Computed values

| formula | space group | method | result |
|---|---|---|---|
| triclinic C₁₂H₈AgN₃O₃S | P-1 | r2SCAN+rVV10 | electrons per atom (filled shells, N 2p) 2.9; band centre from the valence band top (filled shells, N 2p) -5.76 eV; electrons per atom (filled shells, H 1s) 0.7; band centre from the valence band top (filled shells, H 1s) -6.38 eV; electrons per atom (filled shells, S 3p) 3.7; band centre from the valence band top (filled shells, S 3p) -3.99 eV |
| rhombohedral ZnWF₆ | R-3 | r2SCAN+U | electron mass (in the ab plane) 37 m_e; electron mass (along c) 14 m_e |